Calculated properties

PBEsol run on Si: the Si(001) surface with 1 C, 1 Si, 1 Sn and 2 H added, structure df902f finished: E − E_initial = -2.48 eV